{"formula": "Ra₃CaTa₂O₉", "sg": "P3̄m1, #164", "xc": "DFT-r2SCAN", "CBM effective mass [m_e]": 0.92}
{"formula": "HfTi₄Rh", "sg": "C2/m, #12", "xc": "DFT-r2SCAN", "shear modulus of elasticity [GPa]": 63.8, "Young's modulus (Y) [GPa]": 165, "Poisson's ratio ν": 0.29, "crystal density [g/cm3]": 7.64, "inverse volume compressibility [GPa]": 133, "universal anisotropy factor A_U": 0.14}
{"formula": "TlPrMo2O8", "sg": "P4/nnc", "xc": "DFT-r2SCAN", "electron DOS effective mass [m_e]": 2.2, "conduction band effective density of states N_c at 300 K [per cm³]": 8.1e+19, "energy separation between the two lowest conduction bands [eV]": 0.00, "effective mass of a hole (m*_h) [m_e]": 2.4, "hole density-of-states effective mass [m_e]": 4.7, "effective valence band density of states (300 K) [per cm³]": 2.5e+20}
{"formula": "LaBiCu₂O₂Te₂", "sg": "P4mm, #99", "xc": "DFT-r2SCAN", "CBM effective mass [m_e]": 0.12}
{"formula": "YHf₅", "sg": "P6̄2m, #189", "xc": "DFT-r2SCAN", "main component V_zz of the EFG tensor at Y [×10²¹ V/m²]": 4.93, "Y quadrupolar asymmetry parameter η_Q": 0.00}
{"formula": "C₁₀H₁₅N₅O₂", "sg": "P1̄, #2", "xc": "r2SCAN+rVV10", "slope of E_g versus pressure [meV/GPa]": -137, "calculated ∂E_g/∂(ln V) [eV]": 1.58, "calculated volume deformation potential of the minimum direct band gap [eV]": 1.57, "inverse volume compressibility [GPa]": 11.6}
{"formula": "C₁₄H₁₄BrNO₂", "sg": "Cc, #9", "xc": "r2SCAN+rVV10", "main component V_zz of the EFG tensor at N [×10²¹ V/m²]": -5.77, "N quadrupolar asymmetry parameter η_Q": 0.27, "magnitude of the N quadrupole coupling constant [MHz]": 2.85, "N NQR frequency ν_NQR (highest line) [MHz]": 2.33, "main component V_zz of the EFG tensor at Br [×10²¹ V/m²]": 70.6, "Br quadrupolar asymmetry parameter η_Q": 0.03}
{"formula": "Cu₃TeS", "sg": "P2₁/m, #11", "xc": "r2SCAN+rVV10", "volume-normalized absorption cross section of a small nanosphere in water (400–700 nm) [μm²/μm³]": 9.3, "volume-normalized absorption cross section of a small nanosphere in water (700–1350 nm) [μm²/μm³]": 16}